First-principles data

[r2SCAN] V12GaSi3 (space group Pmmm): density of states at the Fermi energy = 1.11 per eV per atom
[r2SCAN+rVV10] La6SiAs2Te3 (space group C2/m): density of states at the Fermi energy = 0.39 per eV per atom
[r2SCAN] ScGeO (space group P4/nmm): density of states at the Fermi energy = 0.18 per eV per atom
[r2SCAN] Nb5Ga2Ge (space group I4/mcm): density of states at the Fermi energy = 0.43 per eV per atom
[r2SCAN] Ba3In2Sn2 (space group C2/m): density of states at the Fermi energy = 0.53 per eV per atom
[r2SCAN] ZrPt3Zn2 (space group P-3m1): density of states at the Fermi energy = 0.33 per eV per atom
[r2SCAN] Ag3Zn4Ga2 (space group P3m1): density of states at the Fermi energy = 0.26 per eV per atom
[r2SCAN] Pd12AgAl3 (space group P4/mmm): density of states at the Fermi energy = 0.79 per eV per atom
[r2SCAN] U3Pd20Si6 (space group Fm-3m): density of states at the Fermi energy = 0.37 per eV per atom
[r2SCAN] Cu4Se3 (space group Fd-3m): density of states at the Fermi energy = 0.21 per eV per atom
[r2SCAN+rVV10] NiRhBi6 (space group C2/m): density of states at the Fermi energy = 0.41 per eV per atom
[r2SCAN] Pd2Au3In (space group Fddd): density of states at the Fermi energy = 0.30 per eV per atom
[r2SCAN] CaAu7 (space group Fm-3m): density of states at the Fermi energy = 0.38 per eV per atom
[r2SCAN] Ca2MgGaN (space group P4/mmm): density of states at the Fermi energy = 0.56 per eV per atom
[r2SCAN] Ca2Zn3Sn (space group Fmmm): density of states at the Fermi energy = 0.36 per eV per atom
[r2SCAN] FePd5Pt6 (space group Immm): density of states at the Fermi energy = 0.98 per eV per atom
[r2SCAN] Sc3HfAu4 (space group R-3m): density of states at the Fermi energy = 0.73 per eV per atom
[r2SCAN+rVV10] Bi3InTe4 (space group I4/mmm): density of states at the Fermi energy = 0.49 per eV per atom
[r2SCAN] K3NpV2S6 (space group C2/m): density of states at the Fermi energy = 0.57 per eV per atom
[r2SCAN] Li3Pa3ZrSe8 (space group R-3m): density of states at the Fermi energy = 0.49 per eV per atom
[r2SCAN] TiAs2 (space group Pnma): density of states at the Fermi energy = 0.19 per eV per atom
[r2SCAN] Nb5Cu (space group Cmmm): density of states at the Fermi energy = 1.04 per eV per atom
[r2SCAN+U] Ba5V5O14 (space group P1): density of states at the Fermi energy = 0.043 per eV per atom
[r2SCAN] Ag5Zn2Ga4 (space group C2/m): density of states at the Fermi energy = 0.25 per eV per atom